{"compound": "amorphous In-Ga-Zn oxide (In:Ga:Zn = 1:2:1)", "system": "O atom (bonded to 1 In and 2 Ga; 3.16 Å from the defect) at interstitial H (charge -1; as a hydroxyl; nearest metals Zn at 2.3 Å, Zn at 2.4 Å, Ga at 2.6 Å, Zn at 2.8 Å and Ga at 3.1 Å)", "method": "HSE06 on r²SCAN geometries", "remark": "such values missed their lab check; a learned potential made the glass; metals trap two of the electrons, and in HSE06 such forms are almost never as stable as charge +1", "¹⁷O C_Q [MHz]": 4.70}
{"compound": "InGaZnO4 (amorphous, low density, 5.24 g/cm³)", "system": "O atom (bonded to 2 In, 1 Ga and 1 Zn; 3.09 Å from the defect) at an O vacancy with one H 3.9 Å away (charge -1; as H on metal; the missing O was bonded to 2 In and 1 Ga; the metals nearest to the vacant site are In at 1.6 Å, In at 2.0 Å, In at 2.9 Å, In at 3.5 Å and Ga at 3.5 Å)", "method": "r2SCAN", "remark": "such values missed their lab check; a learned potential made the glass; metals trap two of the electrons, and in HSE06 such forms are almost never as stable as charge +1", "¹⁷O C_Q [MHz]": 1.86, "electric field gradient asymmetry parameter": 0.52}
{"compound": "amorphous multicomponent oxide with In, Ga and Zn cations in a mole ratio of 5:1:3", "system": "O atom (bonded to 2 In and 2 Zn at 1.99 to 2.27 Å) (the lower in coupling of 2 such), pristine, quenched model 5", "method": "HSE06 on r²SCAN geometries", "remark": "such values missed their lab check; a learned potential made the glass", "¹⁷O C_Q [MHz]": -1.62}
{"compound": "amorphous In-Ga-Zn oxide (In:Ga:Zn = 3:2:1)", "system": "O atom (bonded to 3 In and 1 Ga; 3.21 Å from the defect) at an O vacancy (charge 0; the missing O was bonded to 1 In, 1 Ga and 1 Zn; nearest metals Zn at 1.6 Å, Ga at 1.6 Å, In at 2.2 Å, Ga at 3.2 Å and Ga at 3.7 Å)", "method": "r2SCAN", "remark": "such values missed their lab check; a learned potential made the glass; the sign means little, as η is near 1", "¹⁷O C_Q [MHz]": -2.70, "electric field gradient asymmetry parameter": 0.99}
{"compound": "Ga2O3 in the amorphous phase", "system": "O atom (bonded to 3 Ga; 2.09 Å from the defect) at an O vacancy (charge 0; the missing O was bonded to 4 Ga; nearest metals Ga at 2.0 Å, Ga at 2.1 Å, Ga at 2.3 Å, Ga at 2.3 Å and Ga at 3.1 Å)", "method": "r2SCAN", "remark": "such values missed their lab check; a learned potential made the glass", "¹⁷O C_Q [MHz]": 5.19, "electric field gradient asymmetry parameter": 0.23}
{"compound": "amorphous multicomponent oxide with In, Ga and Zn cations in a mole ratio of 2:1:3", "system": "O atom (bonded to 4 Zn; 3.19 Å from the defect) at an O vacancy holding one H (charge -1; as H on metal; the missing O was bonded to 1 In and 3 Zn; nearest metals Zn at 2.0 Å, Zn at 2.2 Å, In at 2.2 Å, Zn at 2.4 Å and Zn at 3.2 Å)", "method": "r2SCAN", "remark": "such values missed their lab check; a learned potential made the glass; it may ionize in a larger cell; metals trap two of the electrons, and in HSE06 such forms are almost never as stable as charge +1", "¹⁷O C_Q [MHz]": -1.82, "electric field gradient asymmetry parameter": 0.55}
{"compound": "a-In-Zn-O (cation ratio In:Zn = 5:1)", "system": "O atom (neighbours In at 2.13 Å (which has 6 O), In at 2.24 Å (5 O), In at 2.25 Å (5 O), In at 2.31 Å (5 O); 2.89 Å from the defect) at an O vacancy holding two H (charge 0; as two H on metals; the missing O was bonded to 3 In; nearest metals In at 2.0 Å, In at 2.1 Å, In at 2.2 Å, In at 3.3 Å and Zn at 3.3 Å)", "method": "HSE06 on r²SCAN geometries", "remark": "such values missed their lab check; a learned potential made the glass", "¹⁷O C_Q [MHz]": -2.71, "electric field gradient asymmetry parameter": 0.54}
{"compound": "a-Ga-Zn-O (cation ratio Ga:Zn = 5:1)", "system": "O atom (bonded to 2 Ga and 2 Zn; 3.36 Å from the defect) at interstitial H (charge -1; as a hydroxyl; nearest metals Ga at 2.4 Å, Ga at 2.6 Å, Zn at 2.6 Å, Ga at 2.7 Å and Zn at 2.9 Å)", "method": "r2SCAN", "remark": "such values missed their lab check; a learned potential made the glass; metals trap two of the electrons; includes a lasting rearrangement of the glass; the sign means little, as η is near 1", "¹⁷O C_Q [MHz]": -2.91, "electric field gradient asymmetry parameter": 0.90}